Calculated properties

AsFeMn [P4/nmm, No. 129], -1.5% axial strain in the [110] direction
functional: LAK
average DOS within approximately ±0.4 eV of the Fermi level: 0.638 states/eV per atom
largest local spin magnetic moment μ_spin: 3.741 μB
experiment: unstrained AsFeMn (P4/nmm): ordered moment = 3.6 μB (for Mn, neutron diffraction)

N3NbTaV [P3m1, No. 156], P = 4 GPa
functional: revPBE
average DOS within approximately ±0.4 eV of the Fermi level: 0.296 states/eV per atom

HfZr5N6 [P-6m2]
functional: rSCAN
average DOS within approximately ±0.4 eV of the Fermi level: 0.253 states/eV per atom

ordered W0.5Mo0.5N [P-6m2, No. 187], -1.2% (0001) biaxial strain
functional: PBEsol
average DOS within approximately ±0.4 eV of the Fermi level: 0.467 states/eV per atom
strain energy per atom: 6.746 meV per atom
half-trace of the in-plane stress tensor (compression negative): -7.844 GPa

WMo3Te8 [Pm], +3% biaxial strain in the (001) plane
functional: PBE+D3(BJ)
average DOS within approximately ±0.4 eV of the Fermi level: 0.384 states/eV per atom
strain energy per atom: 20.55 meV per atom
half-trace of the in-plane stress tensor (compression negative): 4.531 GPa

Ti8C5 [R-3m]
functional: rev-vdW-DF2
remark: doubtful: the average over energy may be far from the value at the Fermi level itself, and can even change the other way
average DOS within approximately ±0.4 eV of the Fermi level: 0.515 states/eV per atom

AlCMnV [P3m1, No. 156], P3m1 atomic arrangement with 17% mixed pairs
functional: PBEsol
average DOS within approximately ±0.4 eV of the Fermi level: 0.660 states/eV per atom
spin polarization ratio near the Fermi energy: 1.12 %
largest local spin magnetic moment μ_spin: 2.172 μB

EuGd2O3 [Imm2, No. 44], +4.5% axial strain in the [100] direction
functional: r²SCAN
remark: doubtful: the cells may be in different spin or electronic states, so their differences needn't come from the stated change
average DOS within approximately ±0.4 eV of the Fermi level: 0.780 states/eV per atom
largest local spin magnetic moment μ_spin: 6.861 μB

S2SeTeZr2 [P3m1, No. 156]
functional: r²SCAN
average DOS within approximately ±0.4 eV of the Fermi level: 0.150 states/eV per atom

Mo2SeTe7Ti2 [P3m1, No. 156], in the W2Mo2SeTe7 lattice
functional: PBE
average DOS within approximately ±0.4 eV of the Fermi level: 0.555 states/eV per atom

NbO9Sr3Zr2 [P-3m1, No. 164]
functional: r²SCAN
average DOS within approximately ±0.4 eV of the Fermi level: 0.199 states/eV per atom

Fe6Ge6Zr [P6/mmm, No. 191], spin polarization neglected
functional: PBEsol
remark: doubtful
average DOS within approximately ±0.4 eV of the Fermi level: 1.433 states/eV per atom

Co3FeS8 [R-3, No. 148], +2% (0001) biaxial strain
functional: PBE
average DOS within approximately ±0.4 eV of the Fermi level: 0.440 states/eV per atom
spin polarization ratio near the Fermi energy: 58.43 %
largest local spin magnetic moment μ_spin: 0.880 μB
strain energy per atom: 8.083 meV per atom
half-trace of the in-plane stress tensor (compression negative): 4.672 GPa

Mo2Nb2SSe7 [P3m1, No. 156]
functional: GFN1-xTB (tight binding)
average DOS within approximately ±0.4 eV of the Fermi level: 0.521 states/eV per atom

O8Ru3W [P2/m, No. 10]
functional: WC
remark: doubtful: the average over energy may be far from the value at the Fermi level itself, and can even change the other way
average DOS within approximately ±0.4 eV of the Fermi level: 0.632 states/eV per atom

Cr3CuN [P-4m2, No. 115], in the Cr3AgN lattice
functional: PBE
average DOS within approximately ±0.4 eV of the Fermi level: 0.774 states/eV per atom
largest local spin magnetic moment μ_spin: 2.175 μB

ordered Hf0.625Ti0.375N [C2/m, No. 12], shear strain of +1.8% between the [010] and [001] directions
functional: AM05
average DOS within approximately ±0.4 eV of the Fermi level: 0.354 states/eV per atom

CoNiRu2Si8 [R3m, No. 160]
functional: r²SCAN
average DOS within approximately ±0.4 eV of the Fermi level: 0.318 states/eV per atom

B5GaN5P [P3m1, No. 156]
functional: r²SCAN
average DOS within approximately ±0.4 eV of the Fermi level: 0.247 states/eV per atom

N2TaV [P-6m2, No. 187], P-6m2 atomic arrangement with 33% mixed pairs
functional: optB88-vdW
average DOS within approximately ±0.4 eV of the Fermi level: 0.575 states/eV per atom
energy relative to the ordered P3m1 structure: 24.33 meV per atom

ReS4Se4W3 [P3m1, No. 156]
functional: rev-vdW-DF2
average DOS within approximately ±0.4 eV of the Fermi level: 0.243 states/eV per atom

Ag3KSe2 [C2/m, No. 12], +1.6% (010) biaxial strain
functional: PBEsol
remark: doubtful
average DOS within approximately ±0.4 eV of the Fermi level: 0.059 states/eV per atom

Mn2Nb [P6_3/mmc, No. 194]
functional: PBE
average DOS within approximately ±0.4 eV of the Fermi level: 1.434 states/eV per atom

Zr3VN4 [Pm-3m]
functional: PBEsol
average DOS within approximately ±0.4 eV of the Fermi level: 0.303 states/eV per atom
largest local spin magnetic moment μ_spin: 1.824 μB

HfS8Ta2Zr [P422, No. 89], in the HfZrTi2S8 lattice
functional: PBEsol
remark: doubtful: the average over energy may be far from the value at the Fermi level itself, and can even change the other way
average DOS within approximately ±0.4 eV of the Fermi level: 0.566 states/eV per atom

MoReSn2Se8 [P3m1], on the lattice of MoReSn2S8
functional: rev-vdW-DF2
average DOS within approximately ±0.4 eV of the Fermi level: 0.502 states/eV per atom

CdCuO6Zn4 [R3, No. 146]
functional: LDA
remark: doubtful
average DOS within approximately ±0.4 eV of the Fermi level: 0.321 states/eV per atom
spin polarization ratio near the Fermi energy: -59.12 %

LaLi3Mn2 [P6/mmm, No. 191], +2.4% axial strain in the [1-100] direction
functional: PBEsol
average DOS within approximately ±0.4 eV of the Fermi level: 0.810 states/eV per atom
largest local spin magnetic moment μ_spin: 3.360 μB
strain energy per atom: 1.505 meV per atom
σ_uniaxial (tensile > 0): 0.885 GPa

Hf3NbO8 [I-42m, No. 121]
functional: PBE
remark: doubtful
average DOS within approximately ±0.4 eV of the Fermi level: 0.338 states/eV per atom

Ta2TiW [C2/m, No. 12], C2/m atomic arrangement with 44% mixed pairs
functional: PW91
average DOS within approximately ±0.4 eV of the Fermi level: 1.260 states/eV per atom

Fe6Si6Zr [Cmmm, No. 65], +1.5% axial strain in the [1-100] direction
functional: r²SCAN
average DOS within approximately ±0.4 eV of the Fermi level: 0.633 states/eV per atom
largest local spin magnetic moment μ_spin: 2.033 μB

Al2GeSiY2 [C2/m, No. 12], -1.5% (100) biaxial strain
functional: PBE
average DOS within approximately ±0.4 eV of the Fermi level: 0.317 states/eV per atom
strain energy per atom: 6.035 meV per atom
half-trace of the in-plane stress tensor (compression negative): -3.255 GPa